Formula  Symmetry  Case  Functional  Result
PtSeSn  Pca2_1, #29  -  r2SCAN  net magnetization 0.00 Bohr magnetons per atom
GeSSb  Pnna, #52  temperature: 600, bands: hse06, carriers: electrons, doping: 19  strained cells' stresses (r²SCAN+rVV10)  input longitudinal modulus for the AMSET calculation 40 GPa